Calculated properties

* W on Zn's site with added H near the interface of amorphous HfO2 on amorphous InGaZn4O7, 2.7 Å into the amorphous InGaZn4O7 from interface 1: HSE (remark: one site in one model; includes a wider rearrangement of the stack; an unsure charge correction; its depth differs with its charge; not checked against measurements) binding energy (positive if bound) relative to a free H atom (charge +4 before and after) 2.35 eV, binding energy (positive if bound) relative to a free H atom (Fermi level at the VBM of amorphous InGaZn4O7) 4.79 eV, binding energy (positive if bound) relative to a free H atom (Fermi level at mid-gap of amorphous InGaZn4O7) 3.55 eV, binding energy (positive if bound) relative to a free H atom (Fermi level at the CBM of amorphous InGaZn4O7) 2.35 eV
* H-decorated V_N near the interface between SiO2 and GaN(1-100), 0.5 Å from interface 1 on the GaN side: HISS (remark: one site in one model; the defect moves or rebonds away from this site; includes a wider rearrangement of the stack; the passivant doesn't stay bonded at the defect; its depth differs with its charge; not checked against measurements) binding energy (positive if bound) relative to a free H atom (Fermi level at the VBM of GaN) 3.26 eV
* C on O's site with added H near the interface of amorphous Al2O3 on amorphous InGaZnO4, 0.1 Å into the amorphous InGaZnO4 from interface 2: HISS (remark: one site in one model; its depth differs with its charge; not checked against measurements) binding energy (positive if bound) relative to a free H atom (charge 0 before and after) 2.77 eV, binding energy (positive if bound) relative to a free H atom (charge -1 before and after) 4.05 eV, binding energy (positive if bound) relative to a free H atom (Fermi level at the CBM of amorphous InGaZnO4) 3.30 eV
* an Al dangling bond (backed by three N) with added H near the interface of Si3N4 on the polar faces of Al0.25Ga0.75N, 0.7 Å into the Al0.25Ga0.75N from interface 1, the metal face, (0001), of Al0.25Ga0.75N against Si3N4: r²SCAN (remark: one site in one model; a lower structure may be missing; not checked against measurements) binding energy (positive if bound) relative to a free H atom (Fermi level at mid-gap of Al0.25Ga0.75N) 2.58 eV, binding energy (positive if bound) relative to a free H atom (Fermi level at the CBM of Al0.25Ga0.75N) 3.65 eV
* V on Si's site with added H near the interface of nitrided SiO2 on the polar faces of 4H-SiC, 3.1 Å into the 4H-SiC from interface 1, the Si face, (0001), of 4H-SiC against nitrided SiO2: r²SCAN (remark: one site in one model; not checked against measurements) binding energy (positive if bound) relative to a free H atom (charge +1 before and after) 1.81 eV, binding energy (positive if bound) relative to a free H atom (charge 0 before and after) 1.40 eV, binding energy (positive if bound) relative to a free H atom (charge -1 before and after) 1.19 eV, binding energy (positive if bound) relative to a free H atom (Fermi level at the VBM of 4H-SiC) 2.39 eV, binding energy (positive if bound) relative to a free H atom (Fermi level at mid-gap of 4H-SiC) 1.40 eV, binding energy (positive if bound) relative to a free H atom (Fermi level at the CBM of 4H-SiC) 1.69 eV